Computed values

With r²SCAN+U, we obtain for SrMgNi(PO4)2 (P-1, #2) a second-order elastic constant C45 of -0.5 GPa, a second-order elastic constant C46 of -0.3 GPa and a second-order elastic constant C56 of 7.4 GPa.

Calculations on Nb2NiZn3 (P63/mmc, #194) with r2SCAN yield a second-order elastic constant C11 of 288 GPa, a second-order elastic constant C12 of 102 GPa, a second-order elastic constant C13 of 112 GPa, a second-order elastic constant C33 of 287 GPa and a second-order elastic constant C44 of 100 GPa.

With r2SCAN, we obtain for SrCaHf2O6 (Imm2, #44) a second-order elastic constant C44 of 86.8 GPa, a second-order elastic constant C55 of 75.5 GPa and a second-order elastic constant C66 of 87.3 GPa.

With r2SCAN, we obtain for WSb2O6 (P-1, #2) a second-order elastic constant C44 of 32.8 GPa, a second-order elastic constant C55 of 32.7 GPa, a second-order elastic constant C66 of 45.1 GPa, a second-order elastic constant C14 of 0.0 GPa, a second-order elastic constant C15 of 3.5 GPa and a second-order elastic constant C16 of 15.2 GPa.